First-principles data

PdPtCl6 (space group C2/m) by r²SCAN+rVV10 -> mean Bader charge (Pd) 0.78 e, mean Bader charge (Pt) 1.04 e, mean Bader charge (Cl) -0.30 e
Sc2VMoO6 (space group R3) by r²SCAN+U -> mean Bader charge (Sc) 2.09 e, mean Bader charge (V) 1.95 e, mean Bader charge (Mo) 1.94 e, mean Bader charge (O) -1.35 e
RbNp(SO4)2 (space group P21/c) by r²SCAN+U -> mean Bader charge (Rb) 0.92 e, mean Bader charge (Np) 2.33 e, mean Bader charge (S) 4.07 e, mean Bader charge (O) -1.42 e
La2WO6 (space group C2/c) by r2SCAN -> mean Bader charge (La) 2.20 e, mean Bader charge (W) 3.04 e, mean Bader charge (O) -1.24 e
Na2SbO(OH)5 (space group P-1) by r2SCAN -> mean Bader charge (Na) 0.89 e, mean Bader charge (Sb) 3.07 e, mean Bader charge (O) -1.33 e, mean Bader charge (H) 0.62 e
V2Pd6Au (space group C2/m) by r2SCAN -> mean Bader charge (V) 1.28 e, mean Bader charge (Pd) -0.34 e, mean Bader charge (Au) -0.53 e
HfPd7 (space group I4/mmm) by r2SCAN -> mean Bader charge (Hf) 1.88 e, mean Bader charge (Pd) -0.27 e
Cr3FeP4 (space group Pm) by r2SCAN -> mean Bader charge (Cr) 0.97 e, mean Bader charge (Fe) 0.40 e, mean Bader charge (P) -0.83 e
hafnium oxysulfide (space group P213) by r2SCAN -> mean Bader charge (Hf) 2.53 e, mean Bader charge (O) -1.33 e, mean Bader charge (S) -1.20 e
RbNaZrBr6 (space group P-31c) by r²SCAN+rVV10 -> mean Bader charge (Rb) 0.86 e, mean Bader charge (Na) 0.87 e, mean Bader charge (Zr) 2.30 e, mean Bader charge (Br) -0.67 e
Ra3Fe2O6 (space group I4/mmm) by r²SCAN+U -> mean Bader charge (Ra) 1.58 e, mean Bader charge (Fe) 1.74 e, mean Bader charge (O) -1.37 e
C14H10Li2O6 (space group P21/c) by r²SCAN+rVV10 -> mean Bader charge (Li) 0.90 e, mean Bader charge (H) 0.29 e, mean Bader charge (C) 0.21 e, mean Bader charge (O) -1.29 e